Simulation summary

Crystal; System; Theory; Remark; Result
bare (010) surface of NiSi (space group Pnma, b < a and b < c); "surface Si atom (bonded to 4 Ni and Si, and to C of the adsorbate; 0.1 Å above the adsorbate-free surface's top heavy atom) beside reacted EtCOOH (split into C3H5O (on Ni and Si) and OH (on Si)), adsorbate coverage of 0.89 per nm²"; PBEsol ΔSCF on r²SCAN+rVV10 geometries; "its lab check passed, but had no case like this; the thin slab distorts; the surface is metastable, as it has a lower form; other products may be lower"; "Si 2p3/2 core-level binding energy (CLBE, Fermi-level reference, aligned to one measured peak) 99.22 eV; ΔEB(Si 2p3/2) relative to the substrate line -0.54 eV"
gas-phase reaction In(OtBu) → In + OtBu; -; ωB97M(2)//PBE0-D3(BJ); "not checked against measurements; spin-orbit coupling is treated only roughly"; bond dissociation enthalpy at 298 K 347.6 kJ/mol
nitrogen vacancy near the Si2N2O/Si(001) interface; 3-coordinated site (all Si) in amorphous Si2N2O, 4.6 Å away from interface 2; HSE06; "one site in one model; a metastable level; this method missed its lab check; includes rebonding"; "defect level for the vertical transition from charge -1 to 0, measured from the silicon valence band edge -0.15 eV; structural relaxation energy after vertical charging, q = -1 to q = 0 0.98 eV; mass-weighted structural difference between the equilibrium geometries in charge states 0 and -1 7.1 amu^½ Å"
4H-silicon carbide; N at the C position paired with a H interstitial defect, 4H polytype, charge +1, spin 1/2, on the quasi-cubic site of C, about Cs symmetry, nucleus: Si with 4 C at 1.87 to 1.89 Å, 2.46 Å from the atom with the most spin; PBEsol on HSE06 geometries; this charge is never the stable one; spin-up minus spin-down electron count in the atom's Voronoi cell 0.007 electrons